Crystal; Theory; Electron barrier from the first layer into the second [eV]; Hole barrier from the first layer into the second [eV]; Theoretical first layer's gap [eV]; Theoretical second layer's gap [eV]
AlP/Al0.6875Ga0.3125P on GaP(001); HSE06+SOC; 0.182; -0.184; 2.204; 2.203